{"compound": "mono-H-terminated Si(111), one H per top-layer Si", "system": "etch step (*Si)GeBr3 + H(g) → *Si• + GeHBr3(g) (H• breaking the last Ge-Si back bond, from the Ge side), 1.15 nm² surface cell", "method": "RPBE//r2SCAN+rVV10", "remark": "r2SCAN+rVV10 missed its lab check on barriers; its electronic state is in doubt; semilocal DFT tends to lower or remove radicals' barriers; the saddle covers only a later part of the step", "barrier height measured from the initial state of the reaction path [eV]": 0.13, "overall energy barrier, desorption included (largest energy rise from any state to any later state) [eV]": 0.13}
{"compound": "α-cristobalite SiO2(101) surface with 4.9 single silanols/nm²", "system": "etch step (*O)2SiF2 + HCOOH(g) → (*O)SiF2(OCHO) + *OH (HCOOH breaking the Si-O back bond; once the site has reacted with 1 HF), 1.63 nm² surface cell", "method": "r2SCAN+rVV10", "remark": "this method missed its lab check on barriers; a higher saddle may lie on the way", "activation energy from the adsorbed state [eV]": 0.75, "TS energy relative to isolated reactants [eV]": 0.07, "backward barrier [eV]": 0.07, "ΔE‡_overall (maximum of Ej − Ei with state j after state i) [eV]": 0.75}